Calculated properties

| crystal | symmetry | theory | V/N [Å^3/atom] |
|---|---|---|---|
| Pt4Se7Te | P3m1 | HSE06+D3(BJ) | 19.5 |